Calculated properties

InGaAl4As6 in P3m1, neutral Al-on-As antisite (site 2 of 6), 48-atom cell; DFT-HSE06; computed gap between filled and empty levels 0.000 eV
ScTaCr4 in F-43m, Mo substituting for Ta, 12.5% Mo; DFT-PBEsol; density of states within about 0.4 eV of the Fermi level 0.649 states/eV per atom
GaIn3As2Sb2 in Fmm2; PET-MAD-S 1.6 (machine-learned potential); energy of formation -0.3 eV per atom
ZnBeSi2As4 in I-4; DFT-r2SCAN; lattice constant a 5.470 Å; lattice constant c 10.80 Å
GaFeV2 in Ama2, Va_V⁰ defect (site 2 of 2), 32-atom supercell, elemental reference states; SOGGA11 (remark: doubtful: it includes the strain energy of another functional's geometry); defect formation energy 1.8 eV
Sn2Al2Sr3(1 0 0) surface in Immm, 6.7 Å thick layer; DFT-HSE06; computed band gap 0.0 eV
beta-diuranium trinitride(0001) surface, 5.7 Å thick layer; MS1 (remark: doubtful: it includes the strain energy of another functional's geometry); surface energy 1.1 J/m²
Cd2Pb2S3Te(0 1 0) surface in Cm, 8.2 Å thick layer; DFT-r2SCAN (remark: doubtful: the cells may differ in a second way, such as a distortion that only some of them made, so their differences needn't come from the stated change); computed band gap 1.9 eV